Calculated properties

compound; space group; system; theory; remark; summed spin population Σρ(O) [electrons]; summed spin population Σρ(Sc) [electrons]; summed spin population Σρ(Si) [electrons]
α-quartz SiO2; P3221; Sc on Si's site, charge +1, spin 1, about C1 symmetry; DD-PBE0 on HSE06 geometries; a lower, rearranged state exists; 2.02; -0.01; -0.01